vdW-DF-C09 predicts that the (1 1 0) surface of Al2 Ni1 Ta1 [No. 123] (film thickness 8.0 Å) has a work function of 4.26 eV.
SG4 gives the (1 1 0) surface of Au13 Cu2 [No. 2] (film thickness 7.9 Å) a work function of 4.90 eV.
HSE03 predicts that a (100)-cut slab of Ag1 Ga1 Sc1 (thickness ≈ 9 Å, indexed as {11-20} in the underlying hexagonal cell) has a work function of 4.33 eV.
OFR2 predicts that the (0 0 1) surface of Ge1 Ni1 V1 [No. 62] (film thickness 10.5 Å) has a work function of 4.42 eV.
HSE12s predicts that an ultrathin sheet of Ga1 Ni3 Te2 (remark: doubtful) has a work function of 4.61 eV.
HSEsol gives the (100) surface of Co3Ni8 [C2/m] (11.3 Å film) (remark: doubtful) a work function of 4.14 eV.
r2SCAN+D3(BJ) gives antimony on the tellurium site (site 1 of 3) in a sheet of Pt4 S2 Se3 Te3 (substituted fraction x = 1/6) (remark: doubtful) a work function of 4.58 eV.
r2SCAN meta-GGA gives silicon on the gallium site (site 1 of 3) in a sheet of ordered In0.25Ga0.75Se (dopant: Si, 5.56%) (remark: doubtful) a work function of 3.79 eV.
rev-vdW-DF2 predicts that the (1 0 0) surface of Pd2 Sn2 Y1 [No. 129] (film thickness 8.8 Å) has a work function of 4.47 eV.
r2SCAN meta-GGA predicts that the (100) surface of PuOBr [P4/nmm] (6.1 Å film) (remark: doubtful) has a work function of 3.07 eV.
HISS+SOC predicts that the (001) surface of La5P4As [Immm] (10.6 Å film) (remark: doubtful: this k-mesh is coarse for a metal) has a work function of 3.41 eV.
r2SCAN meta-GGA gives the (1 1 0) surface of In1 Sc1 Y1 Zn1 [No. 216] (film thickness 7.5 Å) a work function of 3.85 eV.